DFT results

cubic Li2CuSb (F-43m) by DFT-HSE06 → calculated smallest direct gap 1.94 eV
Y2B4O8(C2O4) (P-1) by DFT-r2SCAN → formation energy per atom -2.6 eV per atom
monoclinic Cu2MgTiO4 (C2/c) by DFT-r2SCAN → density 4.84 g/cm³, ΔE vs. competing phases 13 meV/atom, cohesive energy Ec 5.40 eV per atom
rhombohedral KTlO2 (R-3m) by r2SCAN+rVV10 → density 7.39 g/cm³, ΔE vs. competing phases -149 meV/atom, cohesive energy Ec 3.49 eV per atom
Tl2SnAs2S6 (P-3) by rev-vdW-DF2 → density 5.12 g/cm³, ΔE vs. competing phases -12 meV/atom [experimental value: density 5.24 g/cm³ (erniggliite, X-ray density)]
CuTiF4 (P21/c) by r2SCAN+rVV10 → density 4.19 g/cm³, ΔE vs. competing phases 246 meV/atom, cohesive energy Ec 4.89 eV per atom
Cs2LiYI6 (Fm-3m) by r2SCAN+rVV10 → V/N 42 Å³ per atom
rhombohedral BiCuO3 (R3c), spins: c by r2SCAN with spin-orbit coupling → E_inv (r2SCAN, negative for inverted bands) 0.52 eV